At the PET-OMat-S (machine-learned potential) level, B(Co)^0 (4-fold site) in Co5B2Si [#69] (32-atom cell, from the pure elements) shows a defect formation enthalpy ΔHf of 0.78 eV. According to LAK, a neutral B vacancy in Be4B [P4/nmm] (40-atom cell, B-rich) (remark: doubtful: it includes the strain energy of another functional's geometry) has a defect formation enthalpy ΔHf of 2.32 eV. According to r2SCAN+SOC, Pd(Pt)^0 in PtPd4Cu3 [#51] (32-atom cell, from the pure elements) (remark: doubtful: it includes the strain energy of another functional's geometry) has a defect formation enthalpy ΔHf of 0.13 eV. According to HSE06, v(Mg)^0 (6-fold site) in MgV2O4 [#160] (28-atom cell, from the pure elements) (remark: doubtful: it includes the strain energy of another functional's geometry) has a defect formation enthalpy ΔHf of 4.83 eV. At the LDA level, V(Ti)^0 (6-fold site) in Ba2Ti5O9 [#123] (32-atom cell, from the pure elements) (remark: doubtful: it includes the strain energy of another functional's geometry) shows a defect formation enthalpy ΔHf of 8.22 eV. According to HSE06, F(i)^0 in AgRhF4 [#14] (24-atom cell, from the pure elements) (remark: doubtful: it includes the strain energy of another functional's geometry) has a defect formation enthalpy ΔHf of 1.25 eV. According to r²SCAN, V(Sn)^0 in TiNbSn4 [#140] (24-atom cell, from the pure elements) has a defect formation enthalpy ΔHf of 1.84 eV. At the r2SCAN+D3(BJ)-ATM level, P(In)^0 (site 5 of 7) in In7N2PAs4 [#44] (28-atom cell, from the pure elements) shows a defect formation enthalpy ΔHf of 0.80 eV. According to vdW-DF3-opt1, a neutral La vacancy (site 1 of 3) in La5Si2Sb [Fmmm] (32-atom cell, from the pure elements) (remark: doubtful: it includes the strain energy of another functional's geometry) has a defect formation enthalpy ΔHf of 0.87 eV. According to PET-OMat-S (machine-learned potential), a neutral Mg vacancy in MgCe [Pm-3m] (32-atom cell, Ce-rich) has a defect formation enthalpy ΔHf of 1.39 eV. At the WC level, V(Ge)^0 (site 3 of 3) in Ge5Si7 [#3] (48-atom cell, Ge-rich) (remark: doubtful: it includes the strain energy of another functional's geometry) shows a defect formation enthalpy ΔHf of 3.29 eV. According to GAM, V(In)^0 in ScZnIn2 [#123] (32-atom cell, from the pure elements) (remark: doubtful: it includes the strain energy of another functional's geometry) has a defect formation enthalpy ΔHf of 2.27 eV. According to HSE06, Ir(Ga)^0 in Sc3Ir2Ga3 [#157] (24-atom cell, from the pure elements) (remark: doubtful: it includes the strain energy of another functional's geometry) has a defect formation enthalpy ΔHf of -0.06 eV. According to r²SCAN, a neutral Sc vacancy (14-fold site) in MgSc4RuGa2 [R-3m] (32-atom cell, from the pure elements) has a defect formation enthalpy ΔHf of 2.65 eV. According to PBEsol, V(In)^0 in BaAuZnIn [#160] (32-atom cell, from the pure elements) has a defect formation enthalpy ΔHf of 0.92 eV. At the r2SCAN+SOC level, V(S)^0 (site 4 of 4) in CdS [#160] (32-atom cell, Cd-rich) (remark: doubtful: it includes the strain energy of another functional's geometry) shows a defect formation enthalpy ΔHf of 1.50 eV. According to PBEsol, a neutral Sb vacancy in Y5Ir2Sb [Fmmm] (32-atom cell, from the pure elements) has a defect formation enthalpy ΔHf of 3.20 eV. According to PBEsol, V(Hf)^0 (site 2 of 4) in Hf4NbCN4 [#160] (30-atom cell, from the pure elements) (remark: doubtful: it relaxed to a cell whose proportions differ from the given one's by over 8%) has a defect formation enthalpy ΔHf of 4.17 eV. According to MACE-MPA-0 (machine-learned potential), a neutral Al vacancy (site 2 of 2) in Sr3Al2Hf3O12 [R3] (40-atom cell, from the pure elements) has a defect formation enthalpy ΔHf of 8.34 eV. At the HSE06 level, V(Zn)^0 in LaZnF5 [#15] (28-atom cell, from the pure elements) shows a defect formation enthalpy ΔHf of 10.59 eV. According to rMS-RPBEl, V(In)^0 (next to 3 As and 1 Sb) in In2Al5As4Sb3 [#8] (42-atom cell, from the pure elements) (remark: doubtful: it includes the strain energy of another functional's geometry) has a defect formation enthalpy ΔHf of 0.73 eV. At the r²SCAN level, a neutral Ga-on-P antisite (site 2 of 5) in Ga5AlP5Sb [Pmm2] (24-atom cell, from the pure elements) shows a defect formation enthalpy ΔHf of 2.64 eV. At the r2SCAN+SOC level, a neutral B interstitial in Zr2PdAu3 [P4mm] (24-atom cell, from the pure elements) shows a defect formation enthalpy ΔHf of 0.66 eV. According to LAK, V(Ta)^0 in Sr3Ta2TiO9 [#164] (30-atom cell, from the pure elements) (remark: doubtful: it includes the strain energy of another functional's geometry) has a defect formation enthalpy ΔHf of 4.79 eV. According to LDA, V(W)^0 (next to 3 S and 3 Te) in W2Mo2S5Te3 [#156] (48-atom cell, from the pure elements) (remark: doubtful: it includes the strain energy of another functional's geometry) has a defect formation enthalpy ΔHf of 3.41 eV. According to PET-OMat-S (machine-learned potential), a neutral Se vacancy (site 3 of 8) in TiSn2PtSe8 [P1] (24-atom cell, from the pure elements) (remark: doubtful: it includes the strain energy of another functional's geometry) has a defect formation enthalpy ΔHf of 0.79 eV. According to r²SCAN, V(As)^0 in BaAs2Te2Se6 [#2] (33-atom cell, from the pure elements) (remark: doubtful: it includes the strain energy of another functional's geometry) has a defect formation enthalpy ΔHf of 0.88 eV. At the HSE06 level, F(i)^0 in SrCaCr2O8 [#119] (36-atom cell, from the pure elements) shows a defect formation enthalpy ΔHf of 0.41 eV. At the PET-OMAD-S (machine-learned potential) level, V(Zn)^0 in Mg10Zn3Ga3 [#189] (32-atom cell, from the pure elements) shows a defect formation enthalpy ΔHf of 0.42 eV. At the LDA level, Te(Sn)^0 (site 2 of 2) in Sn3Te4 [#166] (28-atom cell, Sn-rich) (remark: doubtful: it includes the strain energy of another functional's geometry) shows a defect formation enthalpy ΔHf of 0.99 eV. According to PBEsol, N(i)^0 in TiPd8 [#139] (27-atom cell, Pd-rich) has a defect formation enthalpy ΔHf of 0.66 eV. At the r2SCAN+rVV10 level, a neutral Au-on-Ni antisite in NiAuCu2Zn4 [R-3m] (32-atom cell, from the pure elements) shows a defect formation enthalpy ΔHf of 0.05 eV.